Computed values

crystal; system; theory; remark; result
dehydrated amorphous SiO2 surface exposing strained silicon atoms and bearing 1.4 free OH groups per square nanometer; "C atom (bonded to H, 2 C and Hf; one of 10 alike) of intact adsorbed HfCp2Cl2, surface coverage 0.69 nm⁻²"; r²SCAN+rVV10; "one small patch, and a learned potential made the glass; the surface is metastable, as it has a lower form"; "bond length C-H 1.08 Å; bond length C-C 1.42 Å; bond length C-Hf 2.47 Å; height above the adsorbate-free surface's top heavy atom 3.4 Å"
hydroxylated α-Al2O3(0001), with 15.3 bridging OH per nm²; "C atom (in a molecule with no bond to the surface; bonded to H, 2 C and Pt; one of 4 alike) of intact adsorbed Pt(MeCp)Me3, coverage 0.73 per nm²"; r²SCAN+rVV10; -; "bond length C-H 1.08 Å; shortest bond length C-C 1.42 Å; longest bond length C-C 1.44 Å; bond length C-Pt 2.32 Å; height above the adsorbate-free surface's top heavy atom 5.1 Å"
monoclinic HfO2(-111) hydroxylated to 2.3 bridged and 2.3 terminal OH groups/nm²; "C atom (in C8H10O2Ru; bonded to 3 H and C; one of 2 alike) of the adsorbed product of the step Ru(dmbd)(CO)3 → Ru(dmbd)(CO)2* + CO (dmbd = 2,3-dimethylbutadiene), surface coverage 0.76 nm⁻²"; r²SCAN+rVV10; the product may have lower forms; "bond length C-H 1.09 Å; bond length C-C 1.50 Å; height above the adsorbate-free surface's top heavy atom 1.9 Å"
(0001) surface of β-Si3N4 with OH and NH coverages of 6.0 and 6.0 nm⁻²; "C atom (bonded to 3 H and Al; one of 3 alike) of intact adsorbed AlMe3, surface coverage 0.67 nm⁻²"; r²SCAN+rVV10; the surface is metastable, as it has a lower form; "bond length C-H 1.10 Å; bond length C-Al 1.98 Å; height above the adsorbate-free surface's top heavy atom 2.0 Å"